First-principles data

According to rev-vdW-DF2, MgO6Sn5 (P4mm) (biaxially strained by +2% in the (001) plane, cell otherwise fixed) has a hole effective mass (harmonic mean over directions) of 1.484 m_e, an E_strain of 6.930 meV/atom and a mean in-plane stress σ∥ (positive = tensile) of 3.248 GPa. According to SG4, Hf2NTi2 (Cmmm) has an elastic-constant Debye temperature TD of 280.7 K. According to LDA, AlPRb (C2/m) has an effective mass of electrons of 0.40 m_e. According to SevenNet-0 (machine-learned potential), Pb2MgSnS4 (Pmm2) has a formation enthalpy of -0.68 eV/atom. At the MACE-MPA-0 (machine-learned potential) level, Sc3YSe3S3 (R3) shows a compression modulus of 66 GPa. According to GFN1-xTB (tight binding), SnGeSi8 (Imm2) has a S-wave velocity of the polycrystalline material of 3.559 km s⁻¹ and an elastic-constant Debye temperature TD of 415.7 K. At the GGA-PBEsol level, potassium hexaiodotellurate (I4/m) shows a static dielectric constant of 12.7. At the WC level, Au2P4Pb3Zn2 (P-3m1) (+2.4% shear deformation between [11-20] and [0001]) shows a DOS within ~0.4 eV of EF of 0.199 states/eV per atom. According to r²SCAN+D3(BJ), C5H6N2O5 (P-1) (remark: doubtful) has an effective mass of electrons of 6.15 m_e. At the GGA-PBEsol level, MgAg2Mn2O6 (R-3) shows a formation enthalpy of -1.47 eV/atom. At the GGA-PBEsol level, Li2VF6 (P-31m) shows a crystallographic density Dx of 3.318 g/cm^3, an average distance from each atom to its closest neighbor of 1.890 angstrom, a unit-cell parameter a of 4.849 angstrom, a c-axis length of 4.394 angstrom and a mean V-site bond distance (CN = 6) of 1.854 angstrom. At the WC level, BiO6Pb2Ta (C2/m) shows a calculated energy gap of 1.63 eV. At the EAM (force field) level, Al2CuNi (Imm2) (+1% (001) biaxial strain) (remark: doubtful: it relaxed to a cell whose proportions differ from the given one's by over 8%) shows an E_strain of 0.882 meV/atom and a mean in-plane stress σ∥ (positive = tensile) of 0.964 GPa. According to GGA-PBEsol, AlMn4Ti (F-43m) (biaxially strained by -4.5% in the (111) plane, cell otherwise fixed) has a DOS within ~0.2 eV of EF of 1.112 states/eV per atom, an E_strain of 92.19 meV/atom and a mean in-plane stress σ∥ (positive = tensile) of -30.14 GPa. According to r²SCAN+D3(BJ), ordered AlTe0.5Se0.25S0.25 (R3m) has a volume per atom of 27.0 Å^3/atom. According to HSE, AuMgSi2Sr (I-4m2) has a calculated energy gap of 0.00 eV. At the GGA-PBEsol level, FeN4Ru (P2_12_12) shows a volume per atom of 8.1 Å^3/atom. At the HSE level, CMn2Si2Ti2 (I4/mmm) (remark: doubtful; without LO-TO splitting) shows a highest optical phonon frequency at Γ of 796 1/cm. According to HSE, Ba2NiPtS6 (P3m1) (remark: doubtful) has a calculated minimum vertical band gap of 1.115 eV. According to OFR2, Sc2As2Se3Te3 (Pm) (at 4 GPa) has a volume per atom of 23.5 Å^3/atom. According to HSE, Sr4Bi2O (I4mm) has a calculated minimum vertical band gap of 1.638 eV. According to AM05, LaZr (Pm-3m) has a volume per atom of 26.8 Å^3/atom. At the PBEsol+SOC level, NaTbTe2 (R-3m) shows a net spin moment of 1.47 μB/atom. At the MACE-MPA-0 (machine-learned potential) level, ordered Cs0.5Rb0.5Li2As (Pmm2) shows a volume per atom of 27.2 Å^3/atom. According to PET-OMAD-S (machine-learned potential), InPd4Sc2Zn (R-3m) (+0.75% (11-20) biaxial strain) has an E_strain of 1.066 meV/atom and a mean in-plane stress σ∥ (positive = tensile) of 1.380 GPa. At the HSE level, BiGaO8Ta2 (Cm) shows a crystallographic density Dx of 8.486 g/cm^3, an average distance from each atom to its closest neighbor of 1.975 angstrom, a unit-cell parameter a of 12.71 angstrom, a lattice parameter b of 3.832 angstrom, a c-axis length of 6.177 angstrom and a β angle of the conventional unit cell of 90.72 °. At the v2-sregTM level, HfZrTaTe6 (Cm) shows a calculated energy gap of 0.00 eV. At the HSE level, O5Sc2Sr2 (P4/mmm) (-1.5% (100) biaxial strain) shows a volume per atom of 14.2 Å^3/atom. According to EAM (force field), AgCo4W3 (P3m1) has a compression modulus of 154 GPa. At the r²SCAN level, AlHfPd6 (Amm2) shows a volume per atom of 15.2 Å^3/atom. According to r²SCAN, MgPb2S2Se (I4mm) has a volume per atom of 25.4 Å^3/atom. At the HSE level, ordered BaZnSe1.5S0.5 (C2/m) shows a crystallographic density Dx of 4.034 g/cm^3, an average distance from each atom to its closest neighbor of 2.632 angstrom, a unit-cell parameter a of 14.39 angstrom, a lattice parameter b of 10.66 angstrom, a c-axis length of 9.993 angstrom and a β angle of the conventional unit cell of 133.6 °.